Computed values

HSE03 gives In$_{2}$AlP$_{2}$As in #156 (same cell size and shape as In$_{2}$GaP$_{2}$As) a calculated smallest direct gap of 1.238 eV. GW (G0W0 from PBE) gives YScGaN$_{3}$ in #156 a calculated band gap of 1.5 eV.